When the aluminum–nitrogen complex (Al_Zn–N_O) in InGaZnO4 (#10) (Ga and Zn ordered in rows, charge 0, on the O site with 2 Ga at 1.89 to 1.90 Å and 2 Zn at 1.99 to 2.34 Å, atom: Ga with 1 N at 1.89 Å and 3 O at 1.89 to 1.90 Å, 1.9 Å from the defect) is calculated with r2SCAN ΔSCF (remark: such values missed their lab check, which had only other elements), the ΔBE(Ga 2p) vs. defect-free bulk is -0.30 eV, the initial-state contribution to the Ga 2p core-level shift relative to the perfect crystal is -0.16 eV and the final-state contribution to the Ga 2p core-level shift relative to the perfect crystal is -0.14 eV.